HfAgZn intermetallic, (100) surface slab, ~8 Å thick, indexed on the ordered crystal's axes, outermost Ag replaced by Au by vdW-DF2 → electronic density of states near the Fermi level (within about 0.2 eV) 0.826 states/eV per atom
Ba2TaO4 (I4/mmm), (001) surface, 13.3 Å film by HSE06 hybrid DFT → electronic density of states near the Fermi level (within about 0.2 eV) 0.256 states/eV per atom
CN3Nb3Ti (#160), (11-20)-oriented surface, film thickness 6.2 Å by HSE06 hybrid DFT → electronic density of states near the Fermi level (within about 0.2 eV) 0.273 states/eV per atom
FePt2Ni6 intermetallic (#12), (001)-oriented surface, film thickness 14.4 Å by GGA-PBEsol → electronic density of states near the Fermi level (within about 0.2 eV) 1.246 states/eV per atom, electron spin polarization in an energy window around E_F -57.25 %, largest local spin magnetic moment μ_spin 2.871 μB
CoCu3In6 intermetallic (#156) by r2SCAN meta-GGA → electronic density of states near the Fermi level (within about 0.2 eV) 0.307 states/eV per atom
HfTiN2 (R-3m), (11-20) surface, 4.6 Å film by r2SCAN+SOC → electronic density of states near the Fermi level (within about 0.2 eV) 0.605 states/eV per atom
Nb3Rh7 intermetallic (#12) by DFT-LDA → electronic density of states near the Fermi level (within about 0.2 eV) 0.718 states/eV per atom
PtAg3 intermetallic (#12), (010)-oriented surface, film thickness 8.5 Å by r2SCAN meta-GGA (remark: doubtful) → electronic density of states near the Fermi level (within about 0.2 eV) 0.247 states/eV per atom